First-principles data

compound; system; method; Ir–Cl distance (bond broken in the reaction) [angstrom]; Mayer bond order of the Ir–Cl bond broken in the reaction; H–Si distance (bond broken in the reaction) [angstrom]; Mayer bond order of the H–Si bond broken in the reaction; separation of the iridium and silicon atoms between which the reaction forms a bond [angstrom]; Mayer bond order for the iridium–silicon bond established in the course of the reaction
transition state for the gas-phase silylation reaction IrCl3 + SiH2Cl2 → Ir(SiHCl2)Cl2 + HCl; triplet PES, step 2/2; ωB97X-D3(BJ); 2.42; 0.68; 2.39; 0.09; 2.31; 0.94